First-principles data

Calculations on tetragonal Cu3CaSr2O6 in P4/mmm with r2SCAN yield an enthalpy of formation of -1.90 eV atom⁻¹.
Calculations on monoclinic Ir5Co in C2/m with r2SCAN with spin–orbit coupling yield a magnetocrystalline anisotropy K of 2.03 MJ/m³ and a magnetic anisotropy energy (MAE) of 1.0 meV per magnetic atom.
With r2SCAN, we obtain for triclinic In2Au3Ag4 in P-1 a N_4d(EF) of Ag in states/(eV·Ag atom) of 0.045, a N_5d(EF) of Au in states/(eV·Au atom) of 0.073, a N_5s(EF) of In in states/(eV·In atom) of 0.12 and a N_5p(EF) of In in states/(eV·In atom) of 0.40.
With r2SCAN, we obtain for monoclinic PaCrBa2S6 in P2_1/c an energy separation to the next valence band of the same spin of 0.00 eV.
With r2SCAN, we obtain for tetragonal ZnCuBaSi2 in I-4m2 an optical reflectivity R at 450 nm of 47 %, an optical reflectivity R at 550 nm of 44 %, an optical reflectivity R at 633 nm of 43 % and an optical reflectivity R at 650 nm of 43 %.
With r2SCAN, we obtain for tetragonal SnAlPd2La in P4/nmm an unscreened Drude plasma frequency ħω_p of 4.28 eV, a minimum unscreened plasma energy over polarizations of 2.43 eV, a lowest volume plasmon energy Ep of 12.42 eV, a −ε′/ε″ (633 nm) of 0.82, a solar absorptance of an opaque sample of 37 % and a light transmittance τv of a 10 nm layer of 40 %.
Calculations on cubic InIrLi2 in F-43m with r2SCAN yield a mean Bader charge on lithium atoms of 0.85 e, a mean Bader charge on iridium atoms of -1.79 e and a mean Bader charge on indium atoms of 0.09 e.
Calculations on MgRh5Zn4 in P4/mmm with r2SCAN yield an interband contribution to ε2 at 0.5 eV of 49, an interband contribution to ε2 at 0.75 eV of 21, an interband contribution to ε2 at 1 eV of 16, an interband contribution to ε2 at 1.25 eV of 9.9, an interband contribution to ε2 at 1.5 eV of 8.0 and an interband contribution to ε2 at 2 eV of 9.6.
Calculations on monoclinic Zn3CaGe2 in C2/m with r2SCAN yield a bulk resistivity times mean free path along the axis where the product is largest of 80.7 ×10⁻¹⁶ Ω m².
With r2SCAN, we obtain for orthorhombic CoErSi in Pnma a bulk resistivity times mean free path along the axis where the product is largest of 34.0 ×10⁻¹⁶ Ω m².
Calculations on orthorhombic BiLa5Se4 in Immm with r2SCAN+rVV10 yield a mean Bader charge on lanthanum atoms of 1.54 e, a mean Bader charge on bismuth atoms of -1.61 e and a mean Bader charge on selenium atoms of -1.52 e.
With r2SCAN+rVV10, we obtain for trigonal Ta3TeBr4Cl3 in P3m1 a mean Bader basin volume V_Bader of Ta of 14.2 Å3, a mean Bader basin volume V_Bader of Te of 34.8 Å3, a mean Bader basin volume V_Bader of Br of 32.0 Å3 and a mean Bader basin volume V_Bader of Cl of 27.2 Å3.